r²SCAN gives a single fluorine impurity atom in Ta<sub>2</sub>V<sub>3</sub>C<sub>4</sub> (No. 12) an E<sub>sol</sub>(F_C) of -2.78 eV, a ΔH<sub>sol</sub>(F on C site) at saturation of 1.51 eV and a F_C defect relaxation volume ΔV<sub>rel</sub> of 3.6 Å^3. r²SCAN predicts that a dilute F solute in V12Al3C8 (P63/mcm) has an E<sub>sol</sub>(F_C) of -1.69 eV, a ΔH<sub>sol</sub>(F on C site) at saturation of 3.25 eV and a F_C defect relaxation volume ΔV<sub>rel</sub> of 3.1 Å^3. GGA-PBEsol predicts that a dilute F solute in ZrTiC2 (R-3m) has an E<sub>sol</sub>(F_C) of -4.60 eV, a ΔH<sub>sol</sub>(F on C site) at saturation of -0.18 eV and a F_C defect relaxation volume ΔV<sub>rel</sub> of 3.1 Å^3.